Simulation summary

According to r2SCAN+rVV10, a top Zn atom (originally bonded to 3 O) carrying 2 Cl and 2 CH3CN (the surface has 2 H on its O atoms) on bare wz-ZnO(101̄0) (in-plane supercell area: 1.34 nm2) (remark: a state may be metastable) has a q_Bader(Zn) of 1.34 e, an overall QTAIM (Bader) charge of the ligands of -1.18 e, an outward relaxation of the Zn atom of 2.33 Å, a shortest bond distance from the Zn atom to the surface of 1.95 Å and a CN of Zn to the surface (remaining bonds, excluding ligands) of 1.